DFT results

At the r2SCAN+rVV10//rev-vdW-DF2 level, the reaction SiOC(CH3)(CHC(CH3)(O))* → acac* + Si* on Co/Si-terminated CoSi(100) (acac: acetylacetonate) (remark: the same calculation in rev-vdW-DF2 missed its lab check; the slab's lower magnetic state isn't used) shows a transition-state energy relative to the adsorbed reactant of 0.97 eV.
At the r2SCAN+rVV10//rev-vdW-DF2 level, adsorbed NH3 on Mo(110) with preadsorbed N(CH3)2 at 4.5 per nm² (1.12 nm² cell) (remark: the same calculation in rev-vdW-DF2 missed its lab check on clean surfaces; the layer rearranges into a higher form than its reference, and a lower one may exist) shows a ΔE_ads (negative for stable adsorption) of -0.56 eV and a change in E_ads with respect to the pristine surface (positive = less strongly bound) of 0.65 eV.
According to RPBE ΔSCF on r2SCAN+rVV10 geometries, an In atom (in CH3In; bonded to C, and to 3 Ir of the surface) of reacted InMe3 (split into CH3In (on Ir) and 2 × CH3 (on Ir)) on uncovered (111) face of iridium (coverage 0.98 per nm²) (remark: its lab check passed, but had no case like this; its calibration, in a metal, may not carry over; other products may be lower) has an In 3d5/2 core-electron binding energy (CEBE) from EF on a scale anchored to one measured line of 443.83 eV.
At the r2SCAN+rVV10 level, Ca and Ta co-doped wurtzite GaN (8.33% and 4.17% of cation sites, respectively) (stress-free, one quasi-random Ga42Ca4Ta2N48 cell, single domain) (remark: not checked against measurements) shows an elastic modulus C11 of 308 GPa, an elastic modulus C12 of 130 GPa, an elastic modulus C13 of 110 GPa, an elastic modulus C33 of 313 GPa and an elastic modulus C44 of 82 GPa.
According to DFT (r2SCAN), In on Si's site at the Si core of the basal 30° Shockley partial in SiC in P63mc (4H polytype, Burgers vector 1/3⟨1-100⟩, line along ⟨11-20⟩, glide plane (0001), core structure: glide set, with its core atoms paired along the line, one defect per 12.3 Å of line) (remark: not checked against measurements) has an ε(+1/-1) − E_VBM,bulk at the core of 0.87 eV and a bulk defect level (0/-1) above Ev of 0.22 eV.
According to LC-ωPBE-D3(BJ)/SMD//B3LYP-D4, the aqueous oxidation of the Ge-H bond of GeH(GeH3)F-H (a cluster model of germanium) by HO2⁻ (3 further explicit waters, etchant at 1 mol/L, multistep oxidation) (remark: this method missed its lab check; ωB97M-V's barriers for Ge and SiGe are far above those from measured etch rates) has a largest free energy barrier at 25 °C measured from the reactants or any preceding minimum of 145.0 kJ mol⁻¹ and a log10 of the Eyring rate constant per bond (s⁻¹) at 25 °C and 1 M etchant of -12.6.
According to B3LYP-D4/C-PCM, NH3-assisted hydrolysis of the Si–O bond in Si(CH3)3-OSiH3 (a low-k organosilicate cluster model) in aqueous solution (3 further explicit waters, etchant at 1 mol/L, direct path with no adduct) (remark: this method missed its lab check) has a ΔG at 25 °C from the lower to the upper of the two points defining the ωB97M-V barrier of 109.6 kJ mol⁻¹.
At the B3LYP-D4/C-PCM level, the first transition state in the aqueous cleavage of the Si-N bond of Si(OH)3-NH2 (a cluster model of silicon nitride) by water (1 further explicit water, in pure water, associative path; at this point: Si-O forms and 2 H transfers) shows a d(Si–N) for the bond to the leaving group of 1.923 Å, an imaginary frequency magnitude of 933 cm^-1, a length of the partially formed Si-O bond of 2.029 Å and an entering group–reaction centre–leaving group angle of 176 deg.
At the LAK on r2SCAN geometries level, an O atom (neighbours Ga at 1.87 Å (which has 4 O), Ga at 2.03 Å (4 O), In at 2.21 Å (5 O), In at 2.28 Å (5 O); 2.63 Å from the defect) at interstitial H (charge -1; as H on metal; nearest metals Ga at 1.6 Å, In at 2.6 Å, Zn at 2.7 Å, In at 3.4 Å and Ga at 3.6 Å) in low-density a-InGaZnO4 (ρ = 4.75 g/cm³) (remark: such values missed their lab check; a learned potential made the glass; usually not the lowest form at this charge) shows a ¹⁷O quadrupole coupling constant (C_Q) of -2.61 MHz and an EFG tensor asymmetry of 0.15.
According to non-spin-polarized r2SCAN+rVV10//rev-vdW-DF2, the elementary step SiHF* → SiF* + H* on the ZrSi2(021) surface (remark: the same calculation in rev-vdW-DF2 missed its lab check; these minima needn't be the lowest) has a forward energy barrier measured from the nearest reactant-side minimum along the reaction path of 0.004 eV and a barrier of the reverse reaction from the nearest minimum on the product side of the transition state of 0.041 eV.
At the LAK on r2SCAN geometries level, an O atom (neighbours Ga at 1.87 Å (which has 5 O), Zn at 1.92 Å (4 O), Zn at 1.95 Å (4 O); 5.95 Å from the defect) at an O vacancy holding one H (charge 0; as H on metal; the missing O was bonded to 2 Ga and 1 Zn; nearest metals Zn at 1.8 Å, Ga at 1.9 Å, Zn at 2.5 Å, Ga at 2.8 Å and Ga at 3.3 Å) in amorphous Ga-Zn oxide (Ga:Zn = 1:1) (remark: not checked against measurements; a learned potential made the glass; this form is never the stable one in HSE06) shows an A_iso(¹⁷O) of -79.0 MHz, a smallest-magnitude principal value of the ¹⁷O hyperfine tensor of -67.0 MHz, a ¹⁷O hyperfine principal value (intermediate in magnitude) of -67.0 MHz and a ¹⁷O HFC tensor principal value of greatest magnitude of -102 MHz.
At the transition-state theory on r2SCAN+rVV10 level, the reaction O-H* + Ru(C6H6)(chd) → O-Ru(C6H6)(chd·H)* (Ru(C6H6)(chd) = (benzene)(1,3-cyclohexadiene)ruthenium) on amorphous WO3, OH coverage 4.1 nm⁻² (native WOx model) (1.46 nm² cell, gas at 10 Pa) (remark: this method missed its lab check on sticking probabilities; a lower path may exist; one patch of a glass that a learned potential made; the saddle may be that of another motion) shows an Arrhenius activation energy for reaction from the adsorbed state (250 °C) of 0.21 eV, a log10 of the pre-exponential factor for the reaction from the adsorbed state in s⁻¹ at 250 °C of 12.7, a log10 of the rate constant from the adsorbed state in s⁻¹ at 250 °C of 10.7, a log10 of the backward rate constant (s⁻¹) at 250 °C of 9.7 and a log10 of the site-normalised forward rate (s⁻¹) at 250 °C, reverse step neglected of 4.1.